{"formula": "HfSb2", "sg": "P4/nmm", "case": "r2SCAN structure", "xc": "r2SCAN meta-GGA", "resistivity–mean free path product for transport along a, constant-λ approximation [×10⁻¹⁶ Ω m²]": 14.4, "ρ₀λ product along c (constant mean free path approximation) [×10⁻¹⁶ Ω m²]": 51.2, "resistivity times electron mean free path (same λ for all states, from the directional mean of the conductivity) [×10⁻¹⁶ Ω m²]": 19.0}
{"formula": "Pb2Bi2Te5", "sg": "P-3m1, No. 164", "case": "geometry optimized at the r²SCAN level", "xc": "r2SCAN meta-GGA", "remark": "without dispersion, so weakly bound layers or chains may lie too far apart; its Fermi surface is small, so slight doping could change this greatly; it has a gap, or nearly one, in some functional, so may be no metal", "resistivity–mean free path product for transport along a, constant-λ approximation [×10⁻¹⁶ Ω m²]": 256, "ρ₀λ product along c (constant mean free path approximation) [×10⁻¹⁶ Ω m²]": 861, "resistivity times electron mean free path (same λ for all states, from the directional mean of the conductivity) [×10⁻¹⁶ Ω m²]": 334}
{"formula": "MgCu4In", "sg": "F-43m", "xc": "HSE06 hybrid DFT", "remark": "not checked against measurements", "ρ₀λ figure of merit in the constant-mean-free-path approximation [×10⁻¹⁶ Ω m²]": 7.93}
{"formula": "B2 MgAg", "sg": "Pm-3m, No. 221", "xc": "LAK", "remark": "not checked against measurements", "ρ₀λ figure of merit in the constant-mean-free-path approximation [×10⁻¹⁶ Ω m²]": 9.22}
{"formula": "YPd2Al", "sg": "P6_3/mmc, No. 194", "case": "geometry optimized at the r²SCAN level", "xc": "HSE06 hybrid DFT", "resistivity–mean free path product for transport along a, constant-λ approximation [×10⁻¹⁶ Ω m²]": 10.1, "ρ₀λ product along c (constant mean free path approximation) [×10⁻¹⁶ Ω m²]": 15.4, "resistivity times electron mean free path (same λ for all states, from the directional mean of the conductivity) [×10⁻¹⁶ Ω m²]": 11.4}
{"formula": "Heusler Pd2HfAl", "case": "geometry optimized at the r²SCAN level", "xc": "r2SCAN meta-GGA", "remark": "the lattice has imaginary phonons at 295 K in one or more functionals", "ρ₀λ figure of merit in the constant-mean-free-path approximation [×10⁻¹⁶ Ω m²]": 11.1}
{"formula": "B2 RuSi", "xc": "HSE06 hybrid DFT", "remark": "not checked against measurements", "ρ₀λ figure of merit in the constant-mean-free-path approximation [×10⁻¹⁶ Ω m²]": 17.2}
{"formula": "Ti2Ni-type Hf2Co", "case": "geometry optimized at the r²SCAN level", "xc": "DFT (PBEsol)", "ρ₀λ figure of merit in the constant-mean-free-path approximation [×10⁻¹⁶ Ω m²]": 25.5}
{"formula": "Ti2Cd", "sg": "I4/mmm, No. 139", "case": "geometry optimized at the r²SCAN level", "xc": "r2SCAN with spin–orbit coupling", "resistivity–mean free path product for transport along a, constant-λ approximation [×10⁻¹⁶ Ω m²]": 16.6, "ρ₀λ product along c (constant mean free path approximation) [×10⁻¹⁶ Ω m²]": 30.5, "resistivity times electron mean free path (same λ for all states, from the directional mean of the conductivity) [×10⁻¹⁶ Ω m²]": 19.6}
{"formula": "BiPtSe", "sg": "P2_13, No. 198", "case": "geometry optimized at the r²SCAN level", "xc": "r2SCAN with spin–orbit coupling", "ρ₀λ figure of merit in the constant-mean-free-path approximation [×10⁻¹⁶ Ω m²]": 21.8}
{"formula": "CsCl-type ScAl", "xc": "RPBE", "remark": "not checked against measurements", "ρ₀λ figure of merit in the constant-mean-free-path approximation [×10⁻¹⁶ Ω m²]": 19.6}
{"formula": "NiPdSi", "sg": "P-62m, No. 189", "case": "geometry optimized at the r²SCAN level", "xc": "DFT (PBEsol)", "resistivity–mean free path product for transport along a, constant-λ approximation [×10⁻¹⁶ Ω m²]": 21.4, "ρ₀λ product along c (constant mean free path approximation) [×10⁻¹⁶ Ω m²]": 15.7, "resistivity times electron mean free path (same λ for all states, from the directional mean of the conductivity) [×10⁻¹⁶ Ω m²]": 19.1}
{"formula": "Li2PdGa", "sg": "F-43m, No. 216", "case": "geometry optimized at the r²SCAN level", "xc": "HSE06 hybrid DFT", "ρ₀λ figure of merit in the constant-mean-free-path approximation [×10⁻¹⁶ Ω m²]": 8.19}
{"formula": "S-phase Al2CuMg", "case": "structure optimized with r2SCAN, axes chosen so that b > c > a", "xc": "DFT (PBEsol)", "resistivity–mean free path product for transport along a, constant-λ approximation [×10⁻¹⁶ Ω m²]": 11.1, "(ρ₀λ)_b, constant mean free path [×10⁻¹⁶ Ω m²]": 15.9, "ρ₀λ product along c (constant mean free path approximation) [×10⁻¹⁶ Ω m²]": 10.4, "resistivity times electron mean free path (same λ for all states, from the directional mean of the conductivity) [×10⁻¹⁶ Ω m²]": 12.0}
{"formula": "BaIrGe3", "sg": "I4mm", "case": "r2SCAN structure", "xc": "HSE06 hybrid DFT", "resistivity–mean free path product for transport along a, constant-λ approximation [×10⁻¹⁶ Ω m²]": 25.2, "ρ₀λ product along c (constant mean free path approximation) [×10⁻¹⁶ Ω m²]": 16.2, "resistivity times electron mean free path (same λ for all states, from the directional mean of the conductivity) [×10⁻¹⁶ Ω m²]": 21.3}
{"formula": "tetragonal NiZn", "case": "geometry optimized at the r²SCAN level", "xc": "LAK", "resistivity–mean free path product for transport along a, constant-λ approximation [×10⁻¹⁶ Ω m²]": 14.2, "ρ₀λ product along c (constant mean free path approximation) [×10⁻¹⁶ Ω m²]": 6.22, "resistivity times electron mean free path (same λ for all states, from the directional mean of the conductivity) [×10⁻¹⁶ Ω m²]": 9.95}
{"formula": "Y2CuGe6", "sg": "Amm2, No. 38", "case": "r²SCAN geometry, b < a < c setting", "xc": "r2SCAN with spin–orbit coupling", "resistivity–mean free path product for transport along a, constant-λ approximation [×10⁻¹⁶ Ω m²]": 22.0, "(ρ₀λ)_b, constant mean free path [×10⁻¹⁶ Ω m²]": 20.5, "ρ₀λ product along c (constant mean free path approximation) [×10⁻¹⁶ Ω m²]": 37.1, "resistivity times electron mean free path (same λ for all states, from the directional mean of the conductivity) [×10⁻¹⁶ Ω m²]": 24.8}
{"formula": "B2 YMg", "sg": "Pm-3m, No. 221", "case": "geometry optimized at the r²SCAN level", "xc": "r2SCAN meta-GGA", "ρ₀λ figure of merit in the constant-mean-free-path approximation [×10⁻¹⁶ Ω m²]": 12.0}
{"formula": "TlMo6S8", "sg": "R-3", "case": "r2SCAN structure", "xc": "DFT (PBEsol)", "resistivity–mean free path product for transport along a, constant-λ approximation [×10⁻¹⁶ Ω m²]": 37.5, "ρ₀λ product along c (constant mean free path approximation) [×10⁻¹⁶ Ω m²]": 42.2, "resistivity times electron mean free path (same λ for all states, from the directional mean of the conductivity) [×10⁻¹⁶ Ω m²]": 39.0}
{"formula": "CaPd2Al3", "sg": "P6/mmm, No. 191", "case": "geometry optimized at the r²SCAN level", "xc": "DFT (PBEsol)", "resistivity–mean free path product for transport along a, constant-λ approximation [×10⁻¹⁶ Ω m²]": 21.0, "ρ₀λ product along c (constant mean free path approximation) [×10⁻¹⁶ Ω m²]": 12.5, "resistivity times electron mean free path (same λ for all states, from the directional mean of the conductivity) [×10⁻¹⁶ Ω m²]": 17.1}
{"formula": "LaAuSn", "sg": "P6_3mc, No. 186", "case": "geometry optimized at the r²SCAN level", "xc": "HSE06 hybrid DFT", "remark": "its Fermi surface is small, so slight doping could change this greatly", "resistivity–mean free path product for transport along a, constant-λ approximation [×10⁻¹⁶ Ω m²]": 190, "ρ₀λ product along c (constant mean free path approximation) [×10⁻¹⁶ Ω m²]": 398, "resistivity times electron mean free path (same λ for all states, from the directional mean of the conductivity) [×10⁻¹⁶ Ω m²]": 230}
{"formula": "LaRu3B2", "sg": "P6/mmm, No. 191", "case": "geometry optimized at the r²SCAN level", "xc": "DFT (PBEsol)", "resistivity–mean free path product for transport along a, constant-λ approximation [×10⁻¹⁶ Ω m²]": 12.0, "ρ₀λ product along c (constant mean free path approximation) [×10⁻¹⁶ Ω m²]": 8.79, "resistivity times electron mean free path (same λ for all states, from the directional mean of the conductivity) [×10⁻¹⁶ Ω m²]": 10.7}
{"formula": "YZnAl", "sg": "P6_3/mmc, No. 194", "case": "geometry optimized at the r²SCAN level", "xc": "LAK", "resistivity–mean free path product for transport along a, constant-λ approximation [×10⁻¹⁶ Ω m²]": 14.8, "ρ₀λ product along c (constant mean free path approximation) [×10⁻¹⁶ Ω m²]": 19.0, "resistivity times electron mean free path (same λ for all states, from the directional mean of the conductivity) [×10⁻¹⁶ Ω m²]": 16.0}
{"formula": "Au2ScAl", "sg": "Fm-3m", "case": "r2SCAN structure", "xc": "r2SCAN with spin–orbit coupling", "ρ₀λ figure of merit in the constant-mean-free-path approximation [×10⁻¹⁶ Ω m²]": 10.8}